We ran HISS on tetragonal MoAu8 (No. 139) (on the lattice of MoIr8) and found that its magnetic moment is 0.42 μ_B/atom.
When monoclinic Sn2MnSe3S3 (No. 8) (+1% biaxial strain in the (001) plane) is calculated with HISS, the magnetic moment is 0.33 μ_B/atom.
Experimentally, Sr2FeMoO6 (perovskite, Fe/Mo ordered) has a saturation moment per atom of 0.4 μB (approximate, low temperature, extrapolated to full Fe/Mo order, neutron powder diffraction). When tetragonal SFMO (Sr2FeMoO6) (No. 123) (P4/mmm order with 33% unlike pairs) is calculated with r²SCAN, the magnetic moment is 0.42 μ_B/atom.
When Hf4MnCu (P4/mmm) (+1% uniaxial strain along [100]) is calculated with AM05, the magnetic moment is 0.08 μ_B/atom.